First-principles data

Compound & Case & Method & Remark & Result \\
\hline
GaN(0001) surface with 3/4 ML OH and 1/4 ML H$_{2}$O atop Ga, after substitution of Br for 5.7 OH per nm² & reaction OH(surface) + HBr(g) → Br(surface) + H2O(g), A = 1.05 nm² per surface cell & r²SCAN+rVV10 & not checked against measurements; a rebuilt layer, which a real surface needn't reach; the polar slab has an unscreened field; the starting surface has a lower form & mean differential reaction energy over the range from zero to this coverage -0.62 eV; avg. reaction energy, initial coverage 2.9 nm⁻², final coverage as stated -0.57 eV \\
(11-20) face of 4H-SiC, initially bare, after uptake of 14.9 O per square nanometre & reaction H2O(g) → O(surface) + H2(g), A = 1.07 nm² per surface cell & rev-vdW-DF2//r²SCAN+rVV10 & r2SCAN+rVV10 missed its lab check on metals; a lower structure may exist; a rebuilt layer, which a real surface needn't reach & mean differential reaction energy over the range from zero to this coverage -1.42 eV \\